First-principles data

According to DFT-r2SCAN, LaAuCd (#189) has an interband ε2 (3 eV) of 8.3 and an interband ε2 (5 eV) of 7.4.

According to DFT-r2SCAN, FePd5 (P-62m) has an interband ε2 (3 eV) of 13 and an interband ε2 (5 eV) of 5.5.

According to DFT-r2SCAN, CoAl2 (#123) has an interband ε2 (3 eV) of 8.0 and an interband ε2 (5 eV) of 13.

At the DFT-r2SCAN level, Y8CP3S4 (#166) shows an interband ε2 (3 eV) of 4.9 and an interband ε2 (5 eV) of 6.6.